Calculated properties

Within r2SCAN+rVV10, P-6m2 WN(0001) on P-3m1 PtSe2(0001) is found to have a work of separation (WoS) of 2.14 J m⁻², a shortest distance across the interface of 2.47 angstrom and a contact potential of 0.371 eV.
cubic YB6 (110) on top of cubic AlAs (100), lattice match 2 was studied in r2SCAN+rVV10 (remark: this method failed a lab check: work of separation), where its work of separation (WoS) equals 1.72 J m⁻².
Within r2SCAN+rVV10 with HSE06 band edges, trigonal Ag2BaS2 (10-11) covered by hexagonal Ta2GaC (0001) (remark: this method failed a lab check: a barrier's change between two metals on one substrate) is found to have a barrier height Φ_Bn of 0.0188 eV and a barrier height Φ_Bp of 1.97 eV.
Within r2SCAN+rVV10 with HSE06 band edges, WS2 on BiITe (remark: this method failed a lab check: barrier for holes) is found to have a valence-band edge of the bottom layer above that of the top layer of 0.0601 eV.
tetragonal AlGaAs2 (001) [zincblende (100)] on top of orthorhombic RuP2 (101) was studied in r2SCAN+rVV10, where its work of separation (WoS) equals 1.76 J m⁻², its shortest distance across the interface equals 2.28 angstrom and its interfacial dipole energy equals -0.517 eV.
cubic antiperovskite Sr3BiN (110) grown on cubic SrF2 (110) was studied in r2SCAN+rVV10 with HSE06 band edges, where its valence-band edge of the film above that of the substrate equals 7.53 eV and its conduction-band edge of the film above that of the substrate equals -0.814 eV.
Within HSE06 with r2SCAN's spin-orbit shift, 1L-ZrSe2/1L-PbI2 is found to have a computed bandgap of the bottom layer of 2.54 eV and a computed bandgap of the top layer of 1.08 eV.
tetragonal CdAs2 (100) on top of rhombohedral AlF3 (0001) was studied in r2SCAN+rVV10, where its work of separation (WoS) equals 0.667 J m⁻², its shortest distance across the interface equals 2.22 angstrom and its interfacial dipole energy equals -3.07 eV.
orthorhombic Rb2PtS2 (011) grown on hexagonal MoTe2 (0001) was studied in r2SCAN+rVV10 with HSE06 band edges, where its valence-band edge of the film above that of the substrate equals 0.411 eV and its conduction-band edge of the film above that of the substrate equals 1.61 eV.
face-centered cubic Pt (111) on top of tetragonal Mo5Ge3 (110) was studied in r2SCAN+rVV10, where its work of separation (WoS) equals 4.66 J m⁻², its shortest distance across the interface equals 2.50 angstrom and its contact potential equals 1.27 eV.
Within r2SCAN+rVV10, Cmcm BaCu4S3(011) on P-4m2 AlGaAs2(100) [zincblende (110)] is found to have a work of separation (WoS) of 1.08 J m⁻², a shortest distance across the interface of 2.25 angstrom and an interfacial dipole energy of -0.264 eV.
Within r2SCAN+rVV10, Im-3m Li(100) on I-42d ZnSiAs2(100) (remark: this method failed a lab check: work of separation) is found to have a work of separation (WoS) of 1.78 J m⁻².
tetragonal La2O2Te (103) covered by B2 PrHg (110) was studied in r2SCAN+rVV10 with HSE06 band edges (remark: this method failed a lab check: a barrier's change between two metals on one substrate; 4f levels left out), where its barrier height Φ_Bn equals 0.799 eV and its barrier height Φ_Bp equals 1.82 eV.
Within r2SCAN+rVV10 with HSE06 band edges, monolayer ZrS3 on Ti3C2Cl2 (remark: this method failed a lab check: a barrier's change between two contacts, against spectra) is found to have a barrier height Φ_Bn of 0.186 eV and a barrier height Φ_Bp of 1.84 eV.
tetragonal TiAl (001) on top of matlockite-type BaHCl (001) was studied in r2SCAN+rVV10 (remark: this method failed a lab check: work of separation), where its work of separation (WoS) equals 0.884 J m⁻².
Al6TiLi (space group #225) was studied in r²SCAN, where its shear modulus of elasticity equals 63 GPa and its E equals 156 GPa.
cubic pyrochlore Ca2Ta2O7 (100) on top of monoclinic BiVO4 (010) was studied in r2SCAN+rVV10, where its work of separation (WoS) equals 1.36 J m⁻², its shortest distance across the interface equals 2.04 angstrom and its interfacial dipole energy equals -0.230 eV.
Within HSE06 + spin-orbit coupling, the interface of Si0.8125Ge0.1875 with Si0.625Ge0.375, strained to Ge (001) is found to have a conduction-band edge of the second layer above that of the first layer of 0.171 eV, a valence-band edge of the first layer above that of the second layer of -0.0821 eV, a computed bandgap of the first layer of 0.513 eV and a computed bandgap of the second layer of 0.602 eV.
Within r2SCAN+rVV10 with HSE06 band edges, P21/m TaSe3(001) on Pca21 HfO2(100), fit 2 (remark: this method failed a lab check: a barrier's change between two metals on one substrate) is found to have a barrier height Φ_Bn of 2.62 eV and a barrier height Φ_Bp of 3.42 eV.
body-centered cubic V (111) on top of cubic Rb2SnCl6 (111) was studied in r2SCAN+rVV10 (remark: this method failed a lab check: work of separation), where its work of separation (WoS) equals 2.03 J m⁻².
Within r2SCAN+rVV10 with HSE06 band edges, hexagonal CdS (10-10) covered by hexagonal Ti2GaC (0001) (remark: this method failed a lab check: a barrier's change between two metals on one substrate) is found to have a barrier height Φ_Bn of 0.466 eV and a barrier height Φ_Bp of 1.73 eV.
Mo/AlGaSb2 (110) was studied in r²SCAN, where its interfacial energy σ equals 0.827 J m⁻².
Pm-3m PdCu3(111) on P-3m1 CaMg2N2(0001) was studied in r2SCAN+rVV10 (remark: this method failed a lab check: work of separation), where its work of separation (WoS) equals 1.41 J m⁻².
Within r2SCAN+rVV10, the LaOI bilayer (remark: this method failed a lab check: normal stiffness) is found to have an out-of-plane interlayer force constant per unit area of 29.6 GPa/nm.